First-principles data

With PBEsol, we obtain for a Ti atom occupying a Bi lattice site in orthorhombic Al4Bi2O9 (No. 55) (sublattice concentration 1/4) an energy of substitution of -2.4 eV.
With r2SCAN, we obtain for a Si atom occupying a Ge lattice site (site 2 of 3) in CaGeO3 wollastonite (No. 2) (sublattice concentration 1/6) (remark: doubtful: the cell isn't fully relaxed) an energy of substitution of -3.8 eV.
Calculations on a Pb atom occupying an Ag lattice site in tetragonal AgAu2InSb2 (No. 115) (sublattice concentration 1/4) with PET-OMAD-S (machine-learned potential) yield an energy of substitution of 0.0 eV.
With vdW-DF-C09, we obtain for Si substituting for S (site 3 of 4) in 6R-TaS2 (R3m) (1 in 16) (remark: doubtful: it includes the strain energy of another functional's geometry) an energy of substitution of 3.9 eV.
With r2SCAN+rVV10+SOC, we obtain for P substituting for Se (site 6 of 6) in TaW3Se6Te2 (P3m1) (1 in 18) (remark: doubtful: it includes the strain energy of another functional's geometry) an energy of substitution of 1.1 eV.
With vdW-DF2, we obtain for Y substituting for In in D019 Ti3In (P63/mmc) (1 in 6) (remark: doubtful: it includes the strain energy of another functional's geometry) an energy of substitution of 1.2 eV.
With PBEsol, we obtain for a Mo atom occupying a Ga lattice site (site 1 of 2) in monoclinic Ga2Se3 (sublattice concentration 1/12) an energy of substitution of 2.6 eV.
With r2SCAN, we obtain for Al substituting for Ga in La3Ga4Cl (I4/mcm) (1 in 16) an energy of substitution of 0.4 eV.
Calculations on a P atom occupying a S lattice site (next to 6 Hf) in hexagonal CHfSZr (No. 187) (sublattice concentration 1/8) with PET-MAD-S 1.6 (machine-learned potential) yield an energy of substitution of 1.0 eV.
With HSE06, we obtain for a P atom occupying a Te lattice site (site 4 of 4) in trigonal AsSn4Te7 (No. 164) (sublattice concentration 1/21) (remark: doubtful: it includes the strain energy of another functional's geometry) an energy of substitution of 0.8 eV.
Calculations on a Sn atom occupying a Bi lattice site (12-fold site) in tetragonal Ba5Bi2O2 (No. 123) (sublattice concentration 1/8) with r2SCAN+D3(BJ) (remark: doubtful: it includes the strain energy of another functional's geometry) yield an energy of substitution of 1.6 eV.
Calculations on a Pb atom occupying a Sb lattice site in a sheet of GeSbTe3 (sublattice concentration 1/8) with PBEsol yield an energy of substitution of 0.1 eV.